Simulation summary

Crystal & Symmetry & Case & Method & Electronic DOS in a window of about ±0.2 eV centered on the Fermi energy [states/eV per atom] \\
\hline
intermetallic YPd$_{3}$Au$_{4}$ & Immm & (100) surface, 4.0 Å thick & DFT-HSE06 & 0.317 \\
LaPdCuSn2 & P4/nmm & - & DFT-HSE06 & 0.336 \\